DFT results

addition reaction MoO2Cl2 + H2 → Mo(OH)2Cl2 in the gas phase | transition-state theory with Eckart tunneling on ωB97M-V//ωB97X-D3(BJ) (remark: not checked against measurements; needs a change of spin, so may be far slower; may be far slower at low pressure; a path in another spin may be far faster) | decadic logarithm of the fraction of reactive collisions for the singlet pathway in the infinite-pressure limit at 100 °C -31.1 | decadic logarithm of the fraction of reactive collisions for the singlet pathway in the infinite-pressure limit at 200 °C -26.3 | decadic logarithm of the fraction of reactive collisions for the singlet pathway in the infinite-pressure limit at 300 °C -22.7 | decadic logarithm of the fraction of reactive collisions for the singlet pathway in the infinite-pressure limit at 400 °C -20.0
a rearranged form of amorphous Si3N4 with F and NH, after replacing 3.4 N per nm² by 3 F each, 1.16 nm² cell | r2SCAN+rVV10 (remark: a rebuilt layer, which a real surface needn't reach; from a provisional projection; one patch of a glass that a learned potential made) | ICOHP(F-Si), mean for added F bonded to 1 Si -8.89 eV | average F–Si ICOBI of added F atoms coordinated to 1 Si 0.66
Si–O bond cleavage in Si(CH3)3-OSi(OH)3 (silylated oxide or low-k film cluster model) by OH⁻ in aqueous solution, associative pathway, 3 additional explicit waters, etchant concentration 1 mol/L | ωB97M-V/SMD//B3LYP-D4 (remark: this method missed its lab check) | G_rel of the reactant complex (RC) at 25 °C, with the infinitely separated reactants set to zero -10.4 kJ mol⁻¹ | activation free energy from the separated reactants to the first transition state (Si–O bond formation) at 25 °C 69.1 kJ mol⁻¹ | ΔG(INT) vs. separated reactants (adduct, 25 °C) 59.1 kJ mol⁻¹ | Gibbs free energy of TS2 (Si–O bond cleavage) relative to the separated reactants at 25 °C 65.8 kJ mol⁻¹ | relative Gibbs energy of the post-reaction complex (25 °C, separated reactants as zero) 2.8 kJ mol⁻¹
single hydrogen atom at an oxygen vacancy site in amorphous In-Ga-Zn oxide, cation ratio In:Ga:Zn = 5:1:6, averaged over sites | HSE06 (relaxed in HSE06) (remark: a learned potential made the glass; not checked against measurements; in r2SCAN it would probably ionise first at some sites) | minimum one-step migration barrier of H from a metal cation to a lattice oxygen, giving OH, in the +1 charge state 1.14 eV | easiest single-hop barrier for hydrogen migration among the metal cations, charge state +1 1.37 eV
gaseous FeF(CO)2, name: dicarbonylfluoroiron | PBE0-D3(BJ)//ωB97X-D3(BJ) (remark: not checked against measurements; a ground state's spin is unsure) | VIE 8.25 eV | AIE 7.72 eV | vertical EA 1.48 eV | EA_adiab 1.87 eV
[Cu(H2O)6]²⁺ + N2H4 ⇌ [Cu(N2H4)(H2O)5]²⁺ + H2O in water, ligand, in any protonation state: hydrazine | ωB97M-V/SMD//B3LYP-D4 with no outer waters (remark: this method missed its lab check; the method's mean absolute error on like measurements is 8.1 log units) | log10 of the stability constant at 25 °C 8.0 | standard free energy of reaction (ΔG°_r, 25 °C) -45.7 kJ mol⁻¹
4H-SiC, Ag_Si defect, hexagonal Si site, spin moment 3 μB in charge state 0 and 2 μB in charge state -1 | r2SCAN + one-dimensional multiphonon theory with HSE06 coupling (remark: the spin is unsure; other routes probably dominate; such values missed their lab check badly, and real capture can be far faster) | direct MPE hole capture cross section at 300 K (initial charge -1) 6.4e-21 cm²
amorphous In-Ga-Zn oxide (In:Ga:Zn = 3:2:1), Ga atom (bonded to 4 O; 2.90 Å from the defect) at an O vacancy (charge +2; the missing O was bonded to 2 In and 1 Zn; nearest metals In at 2.3 Å, In at 2.6 Å, Zn at 2.8 Å, Ga at 2.9 Å and Ga at 3.4 Å) | DFT (r2SCAN) (remark: such values missed their lab check; a learned potential made the glass) | C_Q(⁷¹Ga) -20.1 MHz | quadrupole asymmetry parameter η 0.43
bare Cu(111) surface, Cl atom (bonded to 3 Cu of the surface) of reacted SiCl2 (split into ClSi (on Cu) and Cl (on Cu)), adsorbed at an areal density of 1.14/nm² | r2SCAN+rVV10 (remark: other products may be lower) | d_min(Cl_ads–Cu_surf) 2.35 angstrom | d_max(Cl–Cu_surf) 2.37 angstrom | Δz above the uppermost heavy atom of the adsorbate-free surface 1.9 angstrom
pair of neutral Ag and Au atoms in vacuum, lowest-energy spin-unrestricted solution found | scalar-relativistic r2SCAN | spin-squared expectation value ⟨S²⟩ at 1.5 Å 0.00 | spin-squared expectation value ⟨S²⟩ at 1.6 Å 0.00 | spin-squared expectation value ⟨S²⟩ at 1.8 Å 0.00 | spin-squared expectation value ⟨S²⟩ at 2 Å 0.00 | spin-squared expectation value ⟨S²⟩ at 2.2 Å 0.00 | spin-squared expectation value ⟨S²⟩ at 2.4 Å 0.00
NaCl-type Al0.83Sc0.17N with Gd substituting 8.33% of the cations, fully relaxed, single Al36Sc8Gd4N48 SQS | DFT (PBEsol) (remark: the same calculation in r2SCAN+rVV10 missed its lab check) | relative energy (wurtzite phase = 0) 175.9 meV per formula unit
GeH4 + SiH3N(CH3)2 → GeH3N(CH3)2 + SiH4 (gas-phase ligand exchange) | ωB97X-D3(BJ) | ΔS‡(298 K, 1 bar) relative to separated reactants on the singlet surface -162.0 J/(mol K) | ZPVE term in the enthalpy barrier for the singlet channel with respect to infinitely separated reactants 6.7 kJ mol⁻¹
WSe2-on-WSe2-on-MoSe2 trilayer whose layers occupy AbA, CaC and AbA sites, stacking order: bottom → top, anions: uppercase, in-plane lattices: strained to match | HSE06 on r2SCAN+rVV10 geometries (remark: not checked against measurements) | contribution of layer 2 from the bottom to the conduction band minimum 0.00 % | contribution of layer 3 from the bottom to the conduction band minimum 0.00 %
anatase TiO2 with 2 Al for Ti and 1 O vacancy in 8 formula units, lowest arrangement found, (101) film at +2% biaxial strain, space group P-1 | DFT (PBEsol) (remark: not checked against measurements; for one orientation of the dopants) | lowest zone-centre optical mode frequency (23-atom cell, LO–TO splitting neglected) 63 cm^-1 | highest Γ-point optical phonon frequency (23-atom cell, without LO-TO splitting) 920 cm^-1
amorphous Al2O3 with 7.2 OH/nm², tricarbonyl(cycloheptatriene)molybdenum adsorbed on a full inhibitor layer of aniline (bound by aniline + OH* → C6H6N* + H2O; 4.5 per nm²), slab cell with a surface area of 1.11 nm² | HSE06-D3(BJ)//r2SCAN+rVV10 (remark: not checked against measurements; one patch of a glass that a learned potential made; the slab has a lower form) | energy of molecular adsorption, with negative values meaning bound -0.63 eV
hydroxylated bixbyite-type In2O3(111) (3.4 bridging OH nm⁻²), band of the O-H stretch of OH bonded to three In (3 modes per cell), A_cell = 1.8 nm² | DFT (PBEsol) (remark: not checked against measurements; rough, from few k-points) | IR band intensity per simulation cell (sum over both field directions parallel to the surface) 2.9 km/mol
[MoO2(C3H5O3)(OH)(H2O)] in water, octahedral, singlet, ligand bound by 1 alcohol O and 1 carboxyl O, protonated at carboxyl O; ligand, in any protonation state: L-lactate | B3LYP-D4/C-PCM with 12 explicit outer waters | number of H-bonds accepted by the solute from the outer waters 4
yttrium-doped TiO2 anatase with interstitial hydrogen (1 Y in place of Ti and 1 H_int in 8 formula units), space group P1, fully optimized lattice, most stable atomic arrangement found | DFT (PBEsol) (remark: not checked against measurements) | lowest zone-centre optical mode frequency (25-atom cell, LO–TO splitting neglected) 51 cm^-1 | highest Γ-point optical phonon frequency (25-atom cell, without LO-TO splitting) 3393 cm^-1
amorphous In-Zn oxide (In:Zn = 5:1), O atom (of those within 4 Å) whose 1s level changes most at an O vacancy (charge 0) | LAK ΔSCF on r2SCAN geometries (remark: not checked against measurements; a learned potential made the glass; most sites may ionize in a larger cell; some sites aren't minima in HSE06; some sites include a lasting rearrangement of the glass) | average O 1s chemical shift from the mean oxygen binding energy in the defect-free film (6 sites) -0.14 eV | O 1s chemical shift with respect to the average O 1s binding energy in the defect-free film, lowest of 6 sites -0.96 eV | highest O 1s core-level shift among 6 sites, relative to the mean O 1s binding energy of the defect-free film 0.48 eV | 1σ spread of the O 1s core-level binding-energy shift over 6 sites 0.50 eV
Ru(0001)-p(2×2)-O (θ = 1/4, hcp sites), surface Ru atom (bonded to 9 Ru, and to Ga of the adsorbate; 1.2 Å below the adsorbate-free surface's top heavy atom) beside reacted GaCl3 (split into ClGa (on Ru) and 2 × Cl (on Ru)), adsorbed at an areal density of 0.99/nm² | r2SCAN ΔSCF on r2SCAN+rVV10 geometries (remark: its lab check passed, but had no case like this; other products may be lower) | binding energy of the Ru 3d5/2 photoemission line (zero at the Fermi level, calibrated using one measured line) 279.41 eV | Ru 3d5/2 core-level shift with respect to the substrate line -0.59 eV | Ru 3d5/2 initial-state shift vs. the substrate line -0.57 eV | final-state term of ΔEB(Ru 3d5/2) relative to the substrate peak -0.02 eV
pristine Mo(110), reaction Mo(NMe2)4 → Mo(NMe2)3* + NMe2* (Mo(NMe2)4 = tetrakis(dimethylamido)molybdenum) at a full inhibitor layer of (dimethylamino)trimethylsilane (bound by SiMe3(NMe2) → SiC5H14N* + ½ H2; 2.0 per nm²), less one molecule per cell,, slab cell with a surface area of 1.54 nm² | r2SCAN+rVV10 (remark: not checked against measurements) | transition-state energy relative to the separated reactants -2.97 eV | surface reaction barrier starting from the adsorbed state 0.13 eV | ΔE‡ shift of the TS level by the inhibitor (inhibited − uninhibited, best site on each) 1.30 eV | reaction energy before product desorption, relative to the separated reactants -3.57 eV
SrIrIn2 [#63], r2SCAN-relaxed structure, a < c < b | r2SCAN + Boltzmann transport with a constant mean free path (remark: not checked against measurements) | relative resistivity change in a transverse magnetic field (orbital effect, averaged over three axes, B times mean free path of 100 T nm) 2.3 % | relative resistivity change in a transverse magnetic field (orbital effect, averaged over three axes, B times mean free path of 1000 T nm) 53 % | three-axis-averaged longitudinal orbital magnetoresistance at Bλ = 100 T·nm 0.81 % | three-axis-averaged longitudinal orbital magnetoresistance at Bλ = 1000 T·nm 16 %
CH3CHFCH3 → CH3CHF + CH3 (gas phase), parent molecule: 2-fluoropropane | ωB97M-V//ωB97X-D3(BJ) (remark: not checked against measurements) | energy required to break the bond at T = 0 K 3.90 eV
the gas-phase dissociative ionization e⁻ + Ta(NtBu)(NEtMe) → Ta(NtBu) + NEtMe⁺ (rearranged) + 2 e⁻ | r2SCAN-D4//ωB97X-D3(BJ) (remark: not checked against measurements) | thermochemical onset at 0 K 9.11 eV
baddeleyite-type HfO2, B_i defect, spin magnetic moments of 1 and 0 μB in charge states -2 and -3, respectively, metastable in charge state -2 | HISS (remark: one charge is never the lowest (negative U); the host also self-traps holes; such values missed their lab check) | 0 K emission peak width (FWHM) for capture of a VBM hole by the -3 charge state 0.48 eV
the gas-phase dissociative ionization e⁻ + AlMe(OAc) → Al(OAc)⁺ + CH3 + 2 e⁻ | PBE0-D3(BJ)//ωB97X-D3(BJ) (remark: not checked against measurements) | thermochemical onset at 0 K 9.75 eV
H-terminated Si(001)-(2×1) except at the reaction site, reaction SiHCl3(g) → SiHCl2* + Cl* (dissociative adsorption; SiHCl2 goes to the Sn atom and Cl to the Si atom) at the two atoms of one dimer (bare Si and bare Sn), lateral cell area of 2.36 nm² | transition-state theory on HSE06-D3(BJ)//r2SCAN+rVV10 (remark: r2SCAN+rVV10 missed its lab check on barriers) | log₁₀ of the rate of crossing the barrier from the gas, per free site, in s⁻¹, at p = 1 Torr and T = 400 °C 0.9 | log₁₀ of the rate of crossing the barrier from the gas, per free site, in s⁻¹, at p = 1 Torr and T = 600 °C 1.0 | log₁₀ of the rate of crossing the barrier from the gas, per free site, in s⁻¹, at p = 1 Torr and T = 800 °C 1.1 | log₁₀ of the rate of crossing the barrier from the gas, per free site, in s⁻¹, at p = 1 Torr and T = 1000 °C 1.2 | log10 of the rate constant in s⁻¹ from the adsorbed state at 400 °C 8.2 | log10 of the rate constant in s⁻¹ from the adsorbed state at 600 °C 9.0
the gas-phase reaction Zn(NEtMe)2 + H2S → Zn(NEtMe)(SH) + HNEtMe | CCSD(T)//PBE0-D3(BJ) (remark: not checked against measurements) | ΔH_rxn at 298 K -67.0 kJ mol⁻¹
the gas-phase dissociation SnH2(OH)2⁺ → SnH2(OH) + OH⁺ | ωB97M-V//ωB97X-D3(BJ) (remark: not checked against measurements) | E_diss at 0 K 6.76 eV
originally unterminated anatase TiO2(101) in which 2.6 oxygen atoms per nm² have each been exchanged for 2 fluorine, A = 1.16 nm² per surface cell | r2SCAN+rVV10 | ΔV_vac relative to the unmodified surface, referenced to the bulk-like potential in the slab interior 1.04 eV
gas-phase dissociative ionization e⁻ + Zr(NEt2)2 → Zr(NEt2)⁺ (rearranged) + NEt2 + 2 e⁻ | ωB97M-V//ωB97X-D3(BJ) (remark: not checked against measurements; a ground state's spin is unsure; spin-contaminated) | thermochemical onset at 0 K 9.35 eV
Al(CH3)2Br(ads) → Al(CH3)2(ads) + Br(ads) on Al-terminated Al3Ti(110) | RPBE//rev-vdW-DF2 (remark: only an estimate, as no saddle converged; the top lies below the separated reactants or products) | transition-state energy relative to the gas-phase reactant -0.37 eV